DFT results

According to r2SCAN+rVV10, a gain peak (mostly the C-H stretch of CH2 bonded to C and N; the lower in wavenumber of 2 such) in the infrared difference spectrum (after less before, reacting groups only, field normal to the surface, 20 cm-1 line width) of the step O-H* + SiMe3(NC4H8) → O-SiMe2(NC4H8)* + CH4 on amorphous SiO2 surface with 4.1 OH groups per nm² (1.5 nm² supercell) (remark: such values missed their lab check in r2SCAN+rVV10; one small patch, and a learned potential made the glass; the product may have lower forms) has a ν̃_harm of 2979 cm-1.